Task: estimate the DFT-PBEsol result for strontium iron niobate in P4/mmm, no. 123.
Answer: net magnetic moment μ 0.37 μB/atom

Task: estimate the DFT-PBE result for V₃MnLi₂O₈ in R3m, no. 160 (P = 8 GPa).
Answer: net magnetic moment μ 0.57 μB/atom

Q: What does DFT-r2SCAN give for CsCl-type FeRh?
A: The net magnetic moment μ is 2.20 μB/atom.
Measurements on FeRh (Pm-3m) find a saturation moment per atom of 1.85 μB (CsCl-type, polycrystal, 52.0 at.% Rh; high-temperature ferromagnetic phase, extrapolated to 0 K, magnetization).

Task: estimate the DFT (LDA) result for PdNi in Pmmn (spins alternating (110) planes).
Answer: net magnetic moment μ 0.00 μB/atom

Task: estimate the DFT (LDA) result for NiCo₂Fe₃ in P4/mmm, no. 123 (ε_[001] = +2%, uniaxial).
Answer: net magnetic moment μ 1.96 μB/atom

Task: estimate the AM05 result for CoAgCaAs₂ in I4̄m2, no. 119 ((001) plane strained biaxially by -0.5%).
Answer: net magnetic moment μ 0.00 μB/atom

Task: estimate the rSCAN result for Ni₂FeMn in C2/m, no. 12 (remark: not the ground state).
Answer: net magnetic moment μ 1.93 μB/atom

Task: estimate the PBE+U result for Fe₂Mn₂EuGe₂ in Pmn2₁, no. 31.
Answer: net magnetic moment μ 0.00 μB/atom

Q: What does DFT-PBEsol give for KLaCrO3 in C2 (+1.6% biaxial strain in the (001) plane)?
A: The net magnetic moment μ is 0.00 μB/atom.

Task: estimate the DFT-PBEsol result for MnFe₂ in I4/mmm, no. 139 (remark: doubtful).
Answer: net magnetic moment μ 0.69 μB/atom

Task: estimate the DFT-PBE result for CuLiCsF₄ in P4/mmm, no. 123.
Answer: net magnetic moment μ 0.14 μB/atom

Task: estimate the DFT-PBEsol result for FeCo in R3̄m, no. 166 (ε_[0001] = -0.75%, uniaxial).
Answer: net magnetic moment μ 2.01 μB/atom
Measurements on unstrained FeCo (CuZn type, Pm-3m) find a saturation moment per atom of 2.35 μB (0 K, ordered state).

Task: estimate the DFT-PBEsol result for manganese aluminum in Pm3̄m, no. 221.
Answer: net magnetic moment μ 0.90 μB/atom

Task: estimate the AM05 result for La2FeScO6 in P4/mmm.
Answer: net magnetic moment μ 0.23 μB/atom

Q: What does DFT-PBE give for CrYKO₃ in Imm2, no. 44 (remark: not the ground state)?
A: The net magnetic moment μ is 0.53 μB/atom.

Q: What does DFT-PBEsol give for AlNiY₂O₆ in R3̄, no. 148 ((0001) plane strained biaxially by +2%)?
A: The net magnetic moment μ is 0.10 μB/atom.

Task: estimate the DFT-PBE result for ZnMn2Te4 in Fd-3m (+1.6% biaxial strain in the (110) plane).
Answer: net magnetic moment μ 1.12 μB/atom

Task: estimate the DFT-PBE result for manganese diboride in P6/mmm, no. 191 (remark: not the ground state).
Answer: net magnetic moment μ 0.60 μB/atom
Experimentally, it has a saturation moment per atom of 0.19 μB (per Mn atom, corrected for Mn3B4 impurity).

Q: What does AM05 give for IrCo₂Mn₃Ge₆ in Cmmm, no. 65?
A: The net magnetic moment μ is 0.43 μB/atom.

Task: estimate the DFT-r2SCAN result for MnCoNiPb in F-43m.
Answer: net magnetic moment μ 1.50 μB/atom

Q: What does DFT-HSE06 give for SnMnS₃ in R3, no. 146?
A: The net magnetic moment μ is 0.60 μB/atom.

Q: What does DFT-r2SCAN give for Sn₂VTaS₆TeSe in P3m1, no. 156?
A: The net magnetic moment μ is 0.10 μB/atom.

Q: What does DFT-PBE give for NiFe₅ in Cmmm, no. 65?
A: The net magnetic moment μ is 2.25 μB/atom.

Task: estimate the DFT-r2SCAN result for Y4CoO7 in P-1.
Answer: net magnetic moment μ 0.00 μB/atom